Computed values

ScHf₇Os₈ (Pm3̄m, #221), spin-orbit: if heavy; the Boltzmann equation for a metal (r²SCAN, scaled by Ziman's formula, with PBEsol's spin-orbit correction); phonon-limited resistivity at 77 K by Ziman's formula in r2SCAN, with any correction for spin-orbit coupling: 0.55 μΩ cm